Computed values

| crystal | system | method | remark | result |
|---|---|---|---|---|
| polar orthorhombic (Pca21) HfO2 with Mg on 6.25% of the cation sites and Mo on 6.25% of the cation sites | stress-free, one quasi-random Hf28Mg2Mo2O64 cell, uniform polarization reversal with oxygen crossing the cation planes, through Pbcm | DFT-r2SCAN | not checked against measurements | energy barrier to polarisation reversal, ΔEb 156.2 meV per formula unit; E_reversed − E_initial (dopants fixed in place) 3.9 meV per formula unit; spontaneous polarization Ps (half the switched charge along c) 71.1 μC cm⁻² |
| wurtzite AlN alloyed with In and La at 8.33% and 8.33% of the cation sites, respectively | stress-free, one quasi-random Al40In4La4N48 cell, uniform polarization reversal through the layered hexagonal structure | DFT-r2SCAN | not checked against measurements | energy barrier to polarisation reversal, ΔEb 318.4 meV per formula unit; E_reversed − E_initial (dopants fixed in place) 3.4 meV per formula unit; spontaneous polarization Ps (half the switched charge along c) 124.8 μC cm⁻² |
| polar orthorhombic (Pca21) ZrO2 with Al on 6.25% of the cation sites and compensating vacancies on 1.56% of the O sites, with the dopants filling adjacent cation planes in turn, normal to the polar phase's b axis | stress-free, Zr30Al2O63 cell, uniform polarization reversal with oxygen crossing the cation planes, through Pbcm | DFT-PBEsol | not checked against measurements | energy barrier to polarisation reversal, ΔEb 145.5 meV per formula unit; E_reversed − E_initial (dopants fixed in place) 0.1 meV per formula unit; spontaneous polarization Ps (half the switched charge along c) 74.2 μC cm⁻² |
| wurtzite ZnS with Mg on 33.3% of the cation sites | stress-free, one quasi-random Zn32Mg16S48 cell, lowest unconstrained path found for polarization reversal in 48 formula units | r2SCAN+rVV10 | not checked against measurements | energy barrier to polarisation reversal, ΔEb 73.8 meV per formula unit |
| wurtzite AlN alloyed with Ca and Hf at 8.33% and 8.33% of the cation sites, respectively | (0001) film at +1% biaxial strain, one quasi-random Al40Ca4Hf4N48 cell, lowest unconstrained path found for polarization reversal in 48 formula units | DFT (LDA) | not checked against measurements | energy barrier to polarisation reversal, ΔEb 68.4 meV per formula unit |
| HfO2:(Al,P) in the polar Pca2₁ phase, on 3.12% and 3.12% of cation sites respectively | stress-free, one quasi-random Hf30AlPO64 cell, uniform polarization reversal with the polar and spacer layers swapping roles | DFT-r2SCAN | not checked against measurements; a more distorted form of the stress-free polar phase is lower; another path to the same state is lower | energy barrier to polarisation reversal, ΔEb 33.7 meV per formula unit |
| wurtzite Al0.75Sc0.25N with As on 8.33% of the anion sites | stress-free, one quasi-random Al36Sc12N44As4 cell, lowest unconstrained path found for polarization reversal in 48 formula units | DFT-PBEsol | not checked against measurements | energy barrier to polarisation reversal, ΔEb 71.1 meV per formula unit |
| wurtzite GaN alloyed with Mg and Ge at 12.5% and 12.5% of the cation sites, respectively | stress-free, one quasi-random Ga36Mg6Ge6N48 cell, uniform polarization reversal through the layered hexagonal structure | HSE06 on r2SCAN+rVV10 geometries | not checked against measurements | energy barrier to polarisation reversal, ΔEb 419.5 meV per formula unit |